## Nb4C3 (R3m)
DFT (r2SCAN) results
ε2 at 3 eV excluding the intraband (Drude) term: 15
ε2 at 5 eV excluding the intraband (Drude) term: 13

## Y5Si2B8 (P4/mbm)
DFT (r2SCAN) results
ε2 at 0.5 eV excluding the intraband (Drude) term: 37
ε2 at 0.75 eV excluding the intraband (Drude) term: 29
ε2 at 1 eV excluding the intraband (Drude) term: 23
ε2 at 1.25 eV excluding the intraband (Drude) term: 19
ε2 at 1.5 eV excluding the intraband (Drude) term: 18
ε2 at 2 eV excluding the intraband (Drude) term: 14

## ordered YGe0.5Si0.5 (Pmc21, no. 26)
DFT (r2SCAN) results
ε2 at 3 eV excluding the intraband (Drude) term: 16
ε2 at 5 eV excluding the intraband (Drude) term: 11

## potassium nickel arsenide K2Ni12As7 (P-6, no. 174)
DFT (r2SCAN) results
ε2 at 3 eV excluding the intraband (Drude) term: 8.9
ε2 at 5 eV excluding the intraband (Drude) term: 6.3

## Zr4Ni3Rh intermetallic (Pmm2, no. 25)
DFT (r2SCAN) results
ε2 at 3 eV excluding the intraband (Drude) term: 17
ε2 at 5 eV excluding the intraband (Drude) term: 10

## Ni4CaAsP2 (P4/mmm, no. 123)
DFT (r2SCAN) results
ε2 at 3 eV excluding the intraband (Drude) term: 10
ε2 at 5 eV excluding the intraband (Drude) term: 7.5

## IrAg2Ga8 intermetallic (C2/m, no. 12)
DFT (r2SCAN) results
ε2 at 3 eV excluding the intraband (Drude) term: 18
ε2 at 5 eV excluding the intraband (Drude) term: 5.8

## BaZnBiF (P4/nmm)
r2SCAN+rVV10 results
ε2 at 0.5 eV excluding the intraband (Drude) term: 0.04
ε2 at 0.75 eV excluding the intraband (Drude) term: 0.03
ε2 at 1 eV excluding the intraband (Drude) term: 0.11
ε2 at 1.25 eV excluding the intraband (Drude) term: 0.19
ε2 at 1.5 eV excluding the intraband (Drude) term: 0.50
ε2 at 2 eV excluding the intraband (Drude) term: 3.1

## Sr3Sb2O (Cmcm, no. 63)
r2SCAN+rVV10 results
ε2 at 3 eV excluding the intraband (Drude) term: 4.1
ε2 at 5 eV excluding the intraband (Drude) term: 6.9

## Y2ScAl (P4/mmm)
DFT (r2SCAN) results
ε2 at 0.5 eV excluding the intraband (Drude) term: 50
ε2 at 0.75 eV excluding the intraband (Drude) term: 29
ε2 at 1 eV excluding the intraband (Drude) term: 36
ε2 at 1.25 eV excluding the intraband (Drude) term: 38
ε2 at 1.5 eV excluding the intraband (Drude) term: 34
ε2 at 2 eV excluding the intraband (Drude) term: 15

## SrMgAgAl2 intermetallic (Imm2, no. 44)
DFT (r2SCAN) results
ε2 at 0.5 eV excluding the intraband (Drude) term: 36
ε2 at 0.75 eV excluding the intraband (Drude) term: 22
ε2 at 1 eV excluding the intraband (Drude) term: 17
ε2 at 1.25 eV excluding the intraband (Drude) term: 23
ε2 at 1.5 eV excluding the intraband (Drude) term: 22
ε2 at 2 eV excluding the intraband (Drude) term: 23

## BaCaAu2Al2 intermetallic (P-3m1, no. 164)
DFT (r2SCAN) results
ε2 at 0.5 eV excluding the intraband (Drude) term: 27
ε2 at 0.75 eV excluding the intraband (Drude) term: 16
ε2 at 1 eV excluding the intraband (Drude) term: 18
ε2 at 1.25 eV excluding the intraband (Drude) term: 23
ε2 at 1.5 eV excluding the intraband (Drude) term: 29
ε2 at 2 eV excluding the intraband (Drude) term: 17

## zinc nickel telluride ZnNiTe (R3m, no. 160)
r2SCAN+rVV10 results
ε2 at 0.5 eV excluding the intraband (Drude) term: 21
ε2 at 0.75 eV excluding the intraband (Drude) term: 22
ε2 at 1 eV excluding the intraband (Drude) term: 7.8
ε2 at 1.25 eV excluding the intraband (Drude) term: 4.3
ε2 at 1.5 eV excluding the intraband (Drude) term: 9.4
ε2 at 2 eV excluding the intraband (Drude) term: 13

## Co2VIn intermetallic (P4/mmm, no. 123)
DFT (r2SCAN) results
ε2 at 0.5 eV excluding the intraband (Drude) term: 24
ε2 at 0.75 eV excluding the intraband (Drude) term: 21
ε2 at 1 eV excluding the intraband (Drude) term: 31
ε2 at 1.25 eV excluding the intraband (Drude) term: 22
ε2 at 1.5 eV excluding the intraband (Drude) term: 25
ε2 at 2 eV excluding the intraband (Drude) term: 28

## ytterbium technetium oxide YbTc2O8 (P-3m1, no. 164)
r2SCAN+rVV10 results
ε2 at 0.5 eV excluding the intraband (Drude) term: 7.9
ε2 at 0.75 eV excluding the intraband (Drude) term: 3.7
ε2 at 1 eV excluding the intraband (Drude) term: 3.8
ε2 at 1.25 eV excluding the intraband (Drude) term: 2.7
ε2 at 1.5 eV excluding the intraband (Drude) term: 2.0
ε2 at 2 eV excluding the intraband (Drude) term: 0.60

## neodymium copper germanide NdCuGe2 (Cmcm, no. 63)
DFT (r2SCAN) results
ε2 at 0.5 eV excluding the intraband (Drude) term: 89
ε2 at 0.75 eV excluding the intraband (Drude) term: 45
ε2 at 1 eV excluding the intraband (Drude) term: 38
ε2 at 1.25 eV excluding the intraband (Drude) term: 30
ε2 at 1.5 eV excluding the intraband (Drude) term: 31
ε2 at 2 eV excluding the intraband (Drude) term: 22

## Sc8CP3Se4 (R-3m, no. 166)
DFT (r2SCAN) results
ε2 at 0.5 eV excluding the intraband (Drude) term: 6.2
ε2 at 0.75 eV excluding the intraband (Drude) term: 3.4
ε2 at 1 eV excluding the intraband (Drude) term: 2.3
ε2 at 1.25 eV excluding the intraband (Drude) term: 2.6
ε2 at 1.5 eV excluding the intraband (Drude) term: 3.2
ε2 at 2 eV excluding the intraband (Drude) term: 6.7

## Fe4Co intermetallic (R-3m, no. 166)
DFT (r2SCAN) results
ε2 at 0.5 eV excluding the intraband (Drude) term: 34
ε2 at 0.75 eV excluding the intraband (Drude) term: 28
ε2 at 1 eV excluding the intraband (Drude) term: 28
ε2 at 1.25 eV excluding the intraband (Drude) term: 25
ε2 at 1.5 eV excluding the intraband (Drude) term: 23
ε2 at 2 eV excluding the intraband (Drude) term: 19

## magnesium zinc antimonide Mg14ZnSb (P-6m2, no. 187)
DFT (r2SCAN) results
ε2 at 0.5 eV excluding the intraband (Drude) term: 182
ε2 at 0.75 eV excluding the intraband (Drude) term: 117
ε2 at 1 eV excluding the intraband (Drude) term: 81
ε2 at 1.25 eV excluding the intraband (Drude) term: 55
ε2 at 1.5 eV excluding the intraband (Drude) term: 36
ε2 at 2 eV excluding the intraband (Drude) term: 17

## ordered CuTe0.5S0.5 (P-4m2, no. 115)
DFT (r2SCAN) results
ε2 at 0.5 eV excluding the intraband (Drude) term: 44
ε2 at 0.75 eV excluding the intraband (Drude) term: 41
ε2 at 1 eV excluding the intraband (Drude) term: 25
ε2 at 1.25 eV excluding the intraband (Drude) term: 8.9
ε2 at 1.5 eV excluding the intraband (Drude) term: 4.5
ε2 at 2 eV excluding the intraband (Drude) term: 1.4

## Ca2Zn6In intermetallic (P-3m1, no. 164)
DFT (r2SCAN) results
ε2 at 0.5 eV excluding the intraband (Drude) term: 94
ε2 at 0.75 eV excluding the intraband (Drude) term: 76
ε2 at 1 eV excluding the intraband (Drude) term: 66
ε2 at 1.25 eV excluding the intraband (Drude) term: 49
ε2 at 1.5 eV excluding the intraband (Drude) term: 30
ε2 at 2 eV excluding the intraband (Drude) term: 15

## LaZrIr (P4/nmm)
DFT (r2SCAN) results
ε2 at 0.5 eV excluding the intraband (Drude) term: 41
ε2 at 0.75 eV excluding the intraband (Drude) term: 21
ε2 at 1 eV excluding the intraband (Drude) term: 14
ε2 at 1.25 eV excluding the intraband (Drude) term: 16
ε2 at 1.5 eV excluding the intraband (Drude) term: 21
ε2 at 2 eV excluding the intraband (Drude) term: 14

## SrSc2Pt3 intermetallic (P4/mmm, no. 123)
DFT (r2SCAN) results
ε2 at 0.5 eV excluding the intraband (Drude) term: 47
ε2 at 0.75 eV excluding the intraband (Drude) term: 19
ε2 at 1 eV excluding the intraband (Drude) term: 17
ε2 at 1.25 eV excluding the intraband (Drude) term: 21
ε2 at 1.5 eV excluding the intraband (Drude) term: 18
ε2 at 2 eV excluding the intraband (Drude) term: 12

## hafnium nickel silicide HfNiSi3 (Cmmm, no. 65)
DFT (r2SCAN) results
ε2 at 0.5 eV excluding the intraband (Drude) term: 56
ε2 at 0.75 eV excluding the intraband (Drude) term: 37
ε2 at 1 eV excluding the intraband (Drude) term: 41
ε2 at 1.25 eV excluding the intraband (Drude) term: 35
ε2 at 1.5 eV excluding the intraband (Drude) term: 26
ε2 at 2 eV excluding the intraband (Drude) term: 21

## BaCaPdAl intermetallic (R3m, no. 160)
r2SCAN+rVV10 results
ε2 at 3 eV excluding the intraband (Drude) term: 3.1
ε2 at 5 eV excluding the intraband (Drude) term: 3.0

## ScPdZn3 intermetallic (Pm-3m, no. 221)
DFT (r2SCAN) results
ε2 at 0.5 eV excluding the intraband (Drude) term: 133
ε2 at 0.75 eV excluding the intraband (Drude) term: 70
ε2 at 1 eV excluding the intraband (Drude) term: 47
ε2 at 1.25 eV excluding the intraband (Drude) term: 36
ε2 at 1.5 eV excluding the intraband (Drude) term: 19
ε2 at 2 eV excluding the intraband (Drude) term: 9.6

## Co7Ru intermetallic (Fm-3m, no. 225)
DFT (r2SCAN) results
ε2 at 0.5 eV excluding the intraband (Drude) term: 92
ε2 at 0.75 eV excluding the intraband (Drude) term: 53
ε2 at 1 eV excluding the intraband (Drude) term: 42
ε2 at 1.25 eV excluding the intraband (Drude) term: 38
ε2 at 1.5 eV excluding the intraband (Drude) term: 32
ε2 at 2 eV excluding the intraband (Drude) term: 25

## ZrTa5 intermetallic (Cmmm, no. 65)
DFT (r2SCAN) results
ε2 at 0.5 eV excluding the intraband (Drude) term: 110
ε2 at 0.75 eV excluding the intraband (Drude) term: 50
ε2 at 1 eV excluding the intraband (Drude) term: 22
ε2 at 1.25 eV excluding the intraband (Drude) term: 14
ε2 at 1.5 eV excluding the intraband (Drude) term: 10
ε2 at 2 eV excluding the intraband (Drude) term: 6.7

## Nb13Rh3 intermetallic (Amm2, no. 38)
DFT (r2SCAN) results
ε2 at 3 eV excluding the intraband (Drude) term: 18
ε2 at 5 eV excluding the intraband (Drude) term: 15

## strontium gold gallium silicide Sr2Au6GaSi (R-3m, no. 166)
DFT (r2SCAN) results
ε2 at 3 eV excluding the intraband (Drude) term: 7.9
ε2 at 5 eV excluding the intraband (Drude) term: 4.0

## CaLaNiRh intermetallic (Amm2, no. 38)
DFT (r2SCAN) results
ε2 at 3 eV excluding the intraband (Drude) term: 14
ε2 at 5 eV excluding the intraband (Drude) term: 4.5

## TiTaPdCu intermetallic (P4mm, no. 99)
DFT (r2SCAN) results
ε2 at 3 eV excluding the intraband (Drude) term: 18
ε2 at 5 eV excluding the intraband (Drude) term: 10